* TiSi2O6 (C222), C222 order with 33% unlike pairs: MACE-MPA-0 (machine-learned potential) ΔHf -3.01 eV atom⁻¹
* HfZr3O8 (Amm2): DFT-PBEsol (remark: doubtful: it includes the strain energy of another functional's geometry) ΔHf -3.52 eV atom⁻¹
* AlGaY3N5 (Cm): DFT (LDA) (remark: doubtful: it includes the strain energy of another functional's geometry) ΔHf -1.53 eV atom⁻¹
* rock salt SrO: DFT-PBEsol ΔHf -2.83 eV atom⁻¹; vs experiment: formation enthalpy = -141.2 kcal/mol
* ReSTe (P-6m2): optB88-vdW (remark: doubtful: it includes the strain energy of another functional's geometry) ΔHf 0.01 eV atom⁻¹
* ZrSSe (P3m1): DFT-PBE (remark: doubtful: it includes the strain energy of another functional's geometry) ΔHf -1.44 eV atom⁻¹
* NbTaN2 (P3m1): DFT (LDA) ΔHf -1.10 eV atom⁻¹
* TiSnO4 (P21): DFT-r2SCAN (remark: doubtful: it includes the strain energy of another functional's geometry) ΔHf -2.29 eV atom⁻¹
* fluorite-type Si2Ni: RPBE ΔHf -0.29 eV atom⁻¹; vs experiment: formation enthalpy = -94.2 kJ/mol (298 K)
* In2TeSe (Cm), Cm order with 41% unlike pairs: MACE-MPA-0+D3(BJ) (machine-learned potential) ΔHf -0.38 eV atom⁻¹
* BAlPSb (P3m1): MACE-MPA-0 (machine-learned potential) ΔHf 0.08 eV atom⁻¹
* Ni6V6C (Fd-3m): DFT-PBE ΔHf -0.19 eV atom⁻¹